Calculated properties

crystal  symmetry  method  result
Ca4Y3ScSe8  R-3m  r²SCAN  calculated bandgap 0.0 eV
La4AgIn3  P4/mmm  r²SCAN  net magnetization 0.0 μB/atom
LaRuPd2Al4  R-3m  r²SCAN  reflectivity (450 nm) 42 %; reflectivity (550 nm) 51 %; reflectivity (633 nm) 48 %; reflectivity (650 nm) 48 %
Ca3Cu8  Im-3m  r²SCAN  C11 112 GPa; C12 52.5 GPa; C44 34.9 GPa